First-principles data

a-Ga-Zn-O (cation ratio Ga:Zn = 1:5), O atom (bonded to 3 Zn at 1.90 to 1.94 Å) (the higher in coupling of 2 such), sample 1, generated by quenching, no defect introduced by LAK on r2SCAN geometries (remark: such values missed their lab check; a learned potential made the glass) => quadrupole coupling C_Q of ¹⁷O 4.32 MHz
reaction CoH(PF3)4(g) + 1/2 Si2H6(g) → CoSi(s) + 4 PF3(g) + 2 H2(g) by optB88-vdW//rev-vdW-DF2 (remark: this method missed its lab check, putting depositions too far uphill) => electronic reaction energy 0.82 eV, reaction free energy with each gas at 1 bar (200 °C) -2.57 eV, reaction free energy with each gas at 1 bar (300 °C) -3.21 eV, reaction free energy with each gas at 1 bar (400 °C) -3.83 eV
the gas-phase abstraction RuOF4 + H → RuOF3 + HF by r2SCAN-D4//ωB97X-D3(BJ) (remark: the same calculation in ωB97M-V missed its lab check on transition metals' reaction enthalpies) => reaction enthalpy at 298 K -227.7 kJ/mol
bare TiN(100), reaction MeSH → SMe* + H* (by S-H scission, on the surface's metal atoms; MeSH = methanethiol), 1.16 nm² cell by optB88-vdW//r2SCAN+rVV10 (remark: not checked against measurements) => reaction energy (from the separated reactants to the adsorbed products) -1.06 eV
F at 12.1 atoms per nm² sandwiched by CsCl-type NiAl(110) on either side, stack given from the bottom upwards, close-packed rows aligned by LAK + Landauer transport (remark: the same calculation in r2SCAN missed its lab check on sharp joins of pure metals; an idealized interface; a lower structure may exist) => specific resistance 3.26 fΩ m², mean electron reflection probability 77.0 %, Landauer conductance per area 0.2360 ×10¹⁵ S/m²
amorphous HfO2 with 6.7 OH per nm², then modified (OH replaced by F: 0.8 per nm²), recoil ejection of F from the surface, T = 0 K, cell area A = 1.19 nm², outward recoil ⊥ surface, outermost F bound to 1 surface Hf by DFT (r2SCAN) (remark: a learned potential made the glass) => length of its F-Hf bond to the surface (before the kick) 1.97 Å, Bader charge of the kicked F (before the kick) -0.74 e, mean Bader charge of the Hf bonded to it (before the kick) 2.67 e
outward hydrogen transport at the (100)-oriented rhodium surface, 1.7 × 10¹⁴ H atoms/cm², migration from the most favorable site 2.15–4.3 Å deep to the most favorable one no deeper than 2.15 Å by r2SCAN+rVV10 on rescaled rev-vdW-DF2 geometries => overall barrier (without zero-point energy) 0.46 eV
TaBe2 (space group Fd-3m), structure optimized with r2SCAN by PBEsol + Boltzmann transport with a constant mean free path (remark: the same calculation in r2SCAN missed its lab check; the mean Hall coefficient's sign depends on the scattering that is assumed) => apparent carrier density from the size of the mean Hall coefficient at 295 K 17.5 ×10²² cm⁻³, Hall mobility at 295 K per nm of mean free path 0.225 cm²/(V s)
polar Pca2₁ phase of Hf0.5Zr0.5O2 with 6.25 cat.% Si, Hf15Zr15Si2O64 SQS (one configuration), (001) film strained biaxially by -2%, collective polarization reversal, anions crossing the cation planes, Pbcm-mediated by DFT (r2SCAN) (remark: not checked against measurements) => switching barrier 170.5 meV per formula unit, energy of the reversed state relative to the start, with the dopants left in place -3.5 meV per formula unit, spontaneous polarization (half the charge switched along c) 80.7 μC/cm²
monoclinic (P21/c) HfO2 with Ba on 3.12% of the cation sites and compensating vacancies on 1.56% of the O sites, clamped to the polar phase's (111) plane at +3% biaxial strain, in its own lowest orientation, one quasi-random Hf31BaO63 cell by DFT (PBEsol) (remark: not checked against measurements) => energy relative to the polar Pca21 film -51.4 meV per formula unit
*CH2CF2 → *CHCF2 + *H over Ir(111) by r2SCAN+rVV10//rev-vdW-DF2 (remark: not checked against measurements) => reaction energy (each species adsorbed separately) -0.22 eV
the gas-phase dissociation InMe2(NiPr2)⁻ → InMe(NiPr2)⁻ + CH3 by ωB97M-V//ωB97X-D3(BJ) (remark: not checked against measurements) => dissociation energy at 0 K 1.47 eV
wurtzite aluminum nitride, gallium replacing aluminum neighboring a hydrogen interstitial defect (Ga_Al–H_i), charge +1, Cs symmetry, local vibrational mode: the only one, mainly a stretch of N-H by PBEsol at r2SCAN's lattice (remark: the structure may be metastable in r2SCAN) => harmonic wavenumber 3474 cm-1
amorphous InGaZnO4 quenched at 3 K/ps, O atom (bonded to 1 In, 2 Ga and 1 Zn; 2.93 Å from the defect) at an O vacancy holding one H (charge -1; as H on metal; the missing O was bonded to 3 In; nearest metals In at 1.9 Å, In at 1.9 Å, In at 2.0 Å, Zn at 2.9 Å and Ga at 3.5 Å) by DFT (r2SCAN) (remark: not checked against measurements; a learned potential made the glass; metals trap two of the electrons, and in HSE06 such forms are almost never as stable as charge +1; includes a lasting rearrangement of the glass; without the cell's charged background, about 0.2 eV higher per unit of positive charge; with the core hole its sign may differ) => initial-state O 1s binding-energy shift (relative to its element's mean in the defect-free film) 0.14 eV, initial-state O 1s binding-energy shift (relative to the same atom without the defect) 0.06 eV
hexagonal rhenium diboride by RPBE (remark: not checked against measurements) => squared Drude plasma energy (along a) 19.5 eV², squared Drude plasma energy (along c) 67.4 eV²
otherwise H-covered Si(001)-2×1, band of the twist of SiH2 bonded to Ge and Si (mixed with the rock of SiH3 bonded to Si; wag of SiH2 bonded to Ge and Si; one mode per cell) at the reacting site after the step Si2H6(g) → Si2H5* + H* (at the two atoms of one dimer (bare Si and bare Ge)), 2.4 nm² cell by DFT (PBEsol) (remark: the product may have lower forms) => harmonic wavenumber 629 cm-1